Simulation summary

Compound & Space group & Case & Functional & Volume [Å³/atom] \\
\hline
CsCdP & P63/mmc & - & r²SCAN & 32.7 \\
yttrium scandium nitride (YSc2N3) & #164 & - & HSE & 12.4 \\
tantalum vanadium nitride (Ta11VN12) & #155 & - & DFT-LDA & 10.3 \\
intermetallic Pr2Au5Zn5 & #47 & - & r²SCAN+rVV10 & 18.8 \\
calcium rhodium germanide (CaRh2Ge2) & #139 & - & DFT-LDA & 17.1 \\
yttrium bismuth sulfide (Y3BiS6) & #11 & - & r²SCAN & 24.0 \\
Ta5Ga2Si & I4/mcm & - & revTPSS & 16.0 \\
titanium aluminum silicide (TiAlSi) & #63 & ISPIN = 1 & r²SCAN & 14.9 \\